Computed values

## beta-gallia [C2/m], C atom occupying an O lattice site (CO), 4i lattice site, nearest-neighbour shell of 3 Ga atoms, mean separation 1.87 Å
HSE06 results
shortest C–Ga bond length, q = -1: 1.87 Å
magnitude of the C displacement from its lattice site for defect charge -1: 0.08 Å

## cubic gallium(III) phosphide, C atom occupying a P lattice site (CP)
HSE06 results
shortest C–Ga bond length, q = -1: 2.04 Å
magnitude of the C displacement from its lattice site for defect charge -1: 0.01 Å